[r²SCAN] polar orthorhombic (Pca21) ZrO2 with Ti on 12.5% of the cation sites, clamped to the polar phase's (001) plane at 0% biaxial strain, in its own lowest orientation, one quasi-random Zr28Ti4O64 cell (remark: not checked against measurements): energy difference from the polar Pca2_1 film, E − E_film(Pca2_1) = 0.0 meV per formula unit
[r²SCAN] monoclinic zirconium dioxide, N–C defect pair (N_O–C_O), charge +2, at a 3-fold site of O, C1 symmetry, local vibrational mode: the only one, mainly a stretch of N-C: mode kinetic energy fraction on the defect C = 0.54, mode kinetic energy fraction on the defect N = 0.46
[r2SCAN+rVV10] trisilylamine adsorbed on hydroxylated monoclinic HfO2(-111), with 2.3 terminal OH, 2.3 bridging OH and 2.3 H2O per nm², non-dissociative adsorption, θ = 0.76 nm⁻² (remark: not checked against measurements): adsorption energy (negative if bound) = -0.74 eV
[r²SCAN] regular Si-Si bond with added H and OH near the interface of SiO2 on Si(001) (model 3), Si side of interface 1, d = 1.6 Å (remark: one site in one model; its depth differs with its charge; this method missed its lab check): bond length Si-H (q = 0) = 1.487 angstrom, Si-H stretch harmonic vibrational frequency in the 0 charge state = 2140 cm^-1, anharmonic Si-H stretch LVM frequency, charge state 0 = 2055 cm^-1, harmonic Si-D bond-stretching wavenumber, charge state q = 0 = 1540 cm^-1, anharmonic Si-D LVM wavenumber, q = 0 = 1496 cm^-1
[optB88-vdW//rev-vdW-DF2] the reaction HI* → H* + I* on Si-terminated tetragonal WSi2(112) precovered with 14.5 O per nm², 1.24 nm² cell (remark: not checked against measurements; the surface itself rearranges; the layer rearranges into a lower form than its reference; the layer has a lower arrangement that the search missed; may include a further rebuilding of the surface): surface reaction energy ΔE, each adsorbate in its own cell = -0.72 eV
[HSE06 on r2SCAN geometries] diamond-structure Ge (Fd-3m) in which Se replaces 1.56% of the atoms (N_Se = 6.8×10²⁰ cm⁻³), periodic charge-neutral doping, pristine r2SCAN lattice constants, SOC not included, using the L-valley conduction band edge (remark: not checked against measurements; its carriers are neither clearly free nor bound): calculated mean height above the valence band edge of the impurity band in the forbidden gap = 0.60 eV, calculated lowest energy of the dopant-induced band in the gap, referenced to the top of the valence band = 0.05 eV, calculated top of the impurity band in the band gap, measured from the valence band maximum = 0.77 eV, degree of filling of the impurity band in the forbidden gap = 100 %, Se contribution to the impurity band in the band gap = 9 %, combined contribution of the sites adjacent to the Se dopant to the in-gap defect band = 30 %
[HSE06 ΔSCF on r2SCAN geometries] cubic yttria (Ia3̄), N–Ge defect pair (N_O–Ge_Y), charge 0, on the Y site with 6 O at 2.25 to 2.33 Å, atom: N with 1 Ge at 1.83 Å and 3 Y at 2.39 to 2.45 Å, part of the defect (remark: such values missed their lab check): N 1s BE shift referenced to the nitrogen-on-oxygen defect with charge -1 = 1.59 eV
[r2SCAN on HSE06 geometries] wurtzite gallium nitride (P6₃mc), P–Be defect pair (P_N–Be_Ga), charge 0, spin 1/2, about Cs symmetry, nucleus: N with 1 Be at 1.74 Å and 3 Ga at 1.94 to 1.97 Å, 3.02 Å from the atom with the most spin (remark: the sign means little, as η is near 1): ¹⁴N quadrupole coupling constant e²qQ/h = -0.89 MHz
[transition-state theory with Eckart tunneling on ωB97M-V//ωB97X-D3(BJ)] gas-phase insertion MoCp2Cl2 + SiCl2 → Mo(SiCl3)Cp2Cl (remark: this method missed its lab check on rates; spin-contaminated; may be far slower at low pressure): log₁₀[k∞(100 °C)/(cm³ molec⁻¹ s⁻¹)] = -17.9, log₁₀[k∞(200 °C)/(cm³ molec⁻¹ s⁻¹)] = -17.6, log₁₀[k∞(300 °C)/(cm³ molec⁻¹ s⁻¹)] = -17.4, log₁₀[k∞(400 °C)/(cm³ molec⁻¹ s⁻¹)] = -17.2
[r2SCAN+rVV10] fluorine-terminated m-ZrO₂(1̄11) with a F surface density of 18.0 nm⁻², top Zr atom (originally bonded to 6 F; already out on the surface, 6.4 Å from its lattice site) carrying 1 NH3, rebuilt surface structure, A_cell = 1.33 nm² (remark: includes a rearrangement of the surface; the surface has many rebuilt forms, and lower ones may exist; the surface is metastable, as it has a lower form): Zr Bader charge = 2.79 e, total ligand charge by Bader partitioning = 0.15 e, outward displacement of the Zr atom = -1.43 angstrom, shortest surface bond of the Zr atom = 2.06 angstrom, remaining back-bond count of the Zr atom to the surface = 5
[PBEsol ΔSCF on r2SCAN+rVV10 geometries] bare Cu(111), N atom (in NH2; bonded to 2 H, and to 2 Cu of the surface) of the adsorbed product of the step NH3 → NH2* + H* (NH3 dissociates at a bond to H), coverage 1.14 per nm² (remark: the product may have lower forms): N 1s binding energy (referenced to the Fermi level, calibrated to one measured line) = 397.65 eV
[harmonic transition-state theory on r2SCAN+rVV10//rev-vdW-DF2] step NH₃* → NH₂* + H* on N-precovered CsCl-type RuSi(110) (Ru/Si termination, 6.2 N nm⁻²), supercell area of 0.97 nm² (remark: the same calculation in rev-vdW-DF2 missed its lab check on clean surfaces' barriers; the surface itself rearranges; an adsorbed state may be short-lived): log10 of the site-normalized backward rate constant in s⁻¹ at unit coverages, 300 °C = 5.4
[DD-PBE0] substitutional F on the O site in amorphous In-Ga-O (In:Ga = 1:1), 3-fold O site, pre-defect distances 1.88/1.93 Å to Ga and 2.17 Å to In (remark: a learned potential made the glass; not checked against measurements; one site in one model; includes a lasting rearrangement of the glass): Fermi level, counted upwards from the conduction band minimum, at which the ion takes two electrons and parts into a neutral O vacancy and a distant ion (charge +1) = 0.48 eV
[HSE] wurtzite AlN (P63mc), Hf on Al's site next to interstitial H, charge +1, spin 1/2, about Cs symmetry, nucleus: Al with 4 N at 1.88 to 1.90 Å, 4.06 Å from the atom with the most spin (remark: this charge is never the stable one; the isotropic part lacks core polarization): smallest-magnitude principal value of the ²⁷Al hyperfine tensor = 17.7 MHz, intermediate-magnitude principal component of A(²⁷Al) = 17.8 MHz, aluminum-27 A-tensor principal value with the largest magnitude = 24.5 MHz
[HSE06-D3(BJ)//r2SCAN+rVV10] α-cristobalite SiO₂(101) slab with 4.9 single Si–OH groups per square nanometer of surface, reaction O-H* + Ta(OMe)5 → O-Ta(OMe)4* + MeOH (first ligand exchange), cell area 1.63 nm² (remark: not checked against measurements): binding energy of the reactant to the surface (negative if bound) = -1.41 eV, ΔE_rxn (separated reactants → separated products) = -1.02 eV, ΔE from infinitely separated reactants to infinitely separated products for the best of the sites tested = -1.27 eV, reaction energy from isolated reactants to adsorbed products (before desorption) = -1.93 eV, volatile by-product desorption energy = 0.91 eV
[binary-encounter-Bethe (BEB) theory on G0W0 levels//ωB97X-D3(BJ)] gaseous AlMePh, name: methyl(phenyl)aluminium (remark: not checked against measurements): rate coefficient for ionization by electron impact (Maxwell–Boltzmann distribution, k_BT_e = 2 eV) = 1.2e-15 m³/s, rate coefficient for ionization by electron impact (Maxwell–Boltzmann distribution, k_BT_e = 3 eV) = 7.2e-15 m³/s, rate coefficient for ionization by electron impact (Maxwell–Boltzmann distribution, k_BT_e = 5 eV) = 3.8e-14 m³/s, rate coefficient for ionization by electron impact (Maxwell–Boltzmann distribution, k_BT_e = 10 eV) = 1.7e-13 m³/s